Computed values

Compound & Symmetry & Case & Theory & Remark & Result \\
\hline
interstitial H near the interface of amorphous HfO2 on amorphous Al2O3 & - & 5.8 Å into the amorphous HfO2 from interface 1, bonded to 1 O at charge +1, bonded to 3 Hf at charge -1 & HSE & one site in one model; its depth differs with its charge; this method missed its lab check & +1/-1 CTL referenced to the VBM of amorphous HfO₂ 4.15 eV; thermodynamic transition level (+1/-1), energy below the conduction band minimum of amorphous HfO₂ 1.40 eV; +1/-1 CTL referenced to the VBM of amorphous Al₂O₃ 4.33 eV; thermodynamic transition level (+1/-1), energy below the conduction band minimum of amorphous Al₂O₃ 1.11 eV \\
the gas-phase reaction Rh(iPr-amd)3 + NH3 → Rh(NH2)(iPr-amd)2 + HiPr-amd & - & iPr-amd: N,N'-diisopropylacetamidinato & transition-state theory on ωB97M-V//PBE0-D3(BJ) & not checked against measurements; the saddle lies below the separated products; the barrier from the reactants' complex may be much higher & log10 of the pseudo-first-order rate constant in s⁻¹ at 100 Pa of co-reactant and 300 °C -1.5; log10 of the pseudo-first-order rate constant in s⁻¹ at 100 Pa of co-reactant and 400 °C 0.4 \\
amorphous phase of In-Ga-Zn-O with 2:1:1 cation stoichiometry & - & O atom (of a hydroxyl; neighbours In at 2.08 Å (which has 6 O), In at 2.29 Å (6 O), In at 2.51 Å (7 O); H at 0.982 Å; 0.98 Å from the defect) at interstitial H (charge +1; as a hydroxyl; nearest metals Zn at 2.5 Å, In at 2.5 Å, Ga at 2.7 Å, In at 2.7 Å and In at 2.9 Å) & r²SCAN & not checked against measurements; a learned potential made the glass; includes a lasting rearrangement of the glass; without the cell's charged background, about 0.2 eV higher per unit of positive charge; with the core hole its sign may differ & initial-state O 1s core-level binding energy shift relative to the O average in the defect-free film 0.12 eV; initial-state O 1s core-level binding energy shift relative to the same atom in the defect-free structure 1.03 eV \\
α-Al₂O₃ & R3̄c & gallium dopant on an aluminum site next to a magnesium dopant on an aluminum site, charge +2, spin 3/2, about C1 symmetry, nucleus: Mg with 6 O at 1.89 to 2.22 Å, part of the defect, 3.25 Å from the atom with the most spin & PBEsol on HSE06 geometries & - & CQ(²⁵Mg) 14.2 MHz; Voronoi spin population of the atom -0.001 electrons \\
NiSi2 & Fm-3m & interstitial Co & PBEsol on r²SCAN geometries & not checked against measurements; it pushes an atom of Ni off its site & Co defect formation energy (reference: elemental bulk Co) -0.08 eV \\
interstitial O near the interfaces of the Si(110)/SiO₂/HfO₂ stack & - & 3.5 Å into the amorphous HfO2 from interface 3, the second interface of SiO2 with HfO2, bonded to 1 Hf + 1 Si at charge 0, bonded to 2 Hf + 1 Si at charge -2 & TASK & one site in one model; shallow levels aren't counted; its depth differs with its charge & charge state stable for all Fermi levels in the Si band gap -2 e \\
Ti(HN(CH3)2)(N(CH3)2)Cp(NH) adsorbed on N/Ti-terminated TiN(100) & - & - & rev-vdW-DF2 & some starts fell apart, so it may be short-lived & longest Ti-C bond length in the adsorbate 2.50 Å \\
4H-SiC & P6₃mc & arsenic dopant on a silicon site next to a chlorine dopant on a carbon site, at h-C and h-Si lattice sites, total magnetization 1 μB for q = +1 and 0 μB for q = 0 & HSE & depends on the cell's size; such barriers missed their lab check, and real ones can be far lower & ΔEb for electron capture, q = +1 (classical, from potential energy curves along the configuration coordinate) 0.12 eV; ΔEb for e⁻ capture (Marcus), initial charge state +1 0.02 eV \\